crystal; system; functional; remark; thermodynamically stable charge state for all Fermi levels in the gap of amorphous InGaZnO4 [e]
C on O's site with added H near the interface of amorphous HfO2 on amorphous InGaZnO4; 3.1 Å into the amorphous InGaZnO4 from interface 1; r2SCAN; "one site in one model; shallow levels aren't counted; the passivant doesn't stay bonded at the defect; includes a wider rearrangement of the stack; its depth differs with its charge"; 7